Calculations on Cd2 F8 Mo1 Na1 [Cmmm] with r²SCAN+U yield a Mo-site V$_{zz}$ of 3.34 ×10²¹ V/m², an asymmetry parameter of the electric field gradient at Mo of 0.87, a magnitude of C$_{Q}$(Mo) of 1.78 MHz and a max. NQR freq. (Mo) of 0.481 MHz.